DFT results

Ru(0001): cyclo[C(CHCH2)CHCHCHCH]* → cyclo[C(CHCH)CHCHCHCH]* + H* was studied in r2SCAN+rVV10//rev-vdW-DF2 (remark: the same calculation in rev-vdW-DF2 missed its lab check), where its intrinsic activation energy of the surface step, from the adsorbed reactant equals 0.42 eV.

Within ωB97X-D3(BJ), the reactant complex of the gas-phase reaction Hf(CH3)2Cp2 + Si(OH)2(OSiH3)2 → Hf(OSi(OH)(OSiH3)2)(CH3)Cp2 + CH4 (singlet; second reactant: a molecular model of a geminal silanol; surface modeled: silica) is found to have a separation of the hydrogen and carbon atoms between which the reaction forms a bond of 2.15 angstrom and a bond order (Mayer) of the H–C bond formed on going from reactants to products of 0.09.

Within HSEsol, a zinc atom occupying an aluminum lattice site paired with hydrogen at an interstitial site in 2H-AlN (lowest-energy configuration for each charge state) (remark: the pair may not be bound; not checked against measurements) is found to have a lowest principal value of the elastic dipole tensor for q = -2, EF = E_VBM (positive = expansive) of 1.4 eV, an elastic dipole P_mid (intermediate eigenvalue, positive for outward expansion of the crystal), charge -2, EF = VBM of 16.5 eV and a P1 in the -2 charge state for EF = Ev (elastic dipole principal values ordered P1 ≥ P2 ≥ P3, positive for dilatation of the crystal) of 16.7 eV.

Within ωB97X-D3(BJ), gaseous Mg(tBu)Cl⁻ (doublet, anion of: (tert-butyl)chloromagnesium) is found to have a Mg Hirshfeld charge of 0.05 e, a q_Hirshfeld(tBu) of -0.55 e, a Cl Hirshfeld charge of -0.50 e, a Hirshfeld spin population on the Mg atom of 0.81, a Hirshfeld spin population on the tert-butyl ligand of 0.15 and a Hirshfeld spin population on the Cl atom of 0.04.

Within ωB97M-V//PBE0-D3(BJ), the gas-phase reaction RuCpCl(CO)2 → RuCl(CO)2 + Cp (remark: not checked against measurements) is found to have a bond dissociation enthalpy at 298 K of 345.4 kJ mol⁻¹, a reaction Gibbs energy, ΔrG, at T = 298 K and p = 1 bar of 280 kJ mol⁻¹, a reaction Gibbs energy, ΔrG, at T = 500 K and p = 1 bar of 236 kJ mol⁻¹ and a reaction Gibbs energy, ΔrG, at T = 700 K and p = 1 bar of 192 kJ mol⁻¹.

Within PBEsol on HSE06 geometries, a vacancy of Zr in HfZrO4 [Pc] (polar orthorhombic phase, Hf and Zr in alternate (001) planes, charge -3, spin 1/2, about C1 symmetry, nucleus: Zr with 7 O at 2.03 to 2.28 Å, 3.2 Å from the atom with the most spin) (remark: this charge is never the stable one; the isotropic part lacks core polarization) is found to have a ⁹¹Zr anisotropic hyperfine coupling constant b (A∥ = a + 2b) of -0.16 MHz.

The 10 O atoms (those within 4 Å of the defect) at interstitial H (charge -1; as H on metal; nearest metals Zn at 1.6 Å, Zn at 1.6 Å, Zn at 2.6 Å, Zn at 2.8 Å and Zn at 3.5 Å) in a-GaZnO (Ga:Zn = 1:2) was studied in r2SCAN (remark: not checked against measurements; a learned potential made the glass; usually not the lowest form at this charge; includes a lasting rearrangement of the glass; without the cell's charged background, about 0.2 eV higher per unit of positive charge), where its initial-state ⟨EB(defect) − EB(no defect)⟩ for the O 1s level of the same atoms equals -0.20 eV.

the gas-phase reaction SiH2(NEt2)2 + H2O → SiH2(NEt2)(OH) + HNEt2 was studied in transition-state theory on ωB97M-V//PBE0-D3(BJ) (remark: not checked against measurements; the barrier from the reactants' complex may be much higher), where its lg(k′/s⁻¹) at 200 °C and 100 Pa coreactant partial pressure, pseudo-first-order equals -5.8, its lg(k′/s⁻¹) at 300 °C and 100 Pa coreactant partial pressure, pseudo-first-order equals -4.5 and its lg(k′/s⁻¹) at 400 °C and 100 Pa coreactant partial pressure, pseudo-first-order equals -3.6.